Compound	Symmetry	Theory	Calculated electronic band gap [eV]	observed
CuCsGeSe3	No. 70	hybrid DFT (HSE06)	1.90	-
beryllium selenate	No. 20	DD-RSH-CAM with spin-orbit coupling	9.06	-
AlAgSi2As4	No. 82	r2SCANh	1.58	-
BiAlZnTe	No. 160	hybrid DFT (HSE06)	1.03	-
HgKCsGe	No. 62	hybrid DFT (HSE06)	0.41	-
PtS2	R-3m	HSE06+D3	1.45	PtS2 (P-3m1): band gap 0.95 eV (layer-type structure)
CaMgSi4	Immm	DFT (r2SCAN)	0.00	-
BaPdF4	P42/mmc	hybrid DFT (HSE06)	2.84	-
perovskite rubidium copper trifluoride	No. 140	hybrid DFT (HSE06)	4.63	-
BiAsTe2S	No. 160	hybrid DFT (HSE06)	0.94	-
ordered Cs0.5K0.5I	No. 166	G0W0 with spin-orbit coupling	6.12	-
cinnabar-type mercury telluride	-	hybrid DFT (HSE06)	0.96	HgTe (zincblende, F-43m): band gap 0.0 eV (298 K, zero-gap, direct)
(C2H6)(CH4)(HCl)2(PBrF2)	P1	hybrid DFT (HSE06)	6.25	-
cubic barium titanate	No. 221	DFT (r2SCAN)	2.16	band gap 3.41 eV (thermal gap from high-temperature equilibrium conductivity (above 600 C), conductivity minimum vs PO2)
CdAg2GeS4	No. 33	hybrid DFT (HSE06)	2.01	band gap 2.32 eV (orthorhombic, Pna2_1)
ordered Ga0.125Al0.875Sb	No. 216	DD-RSH-CAM with spin-orbit coupling	1.17	-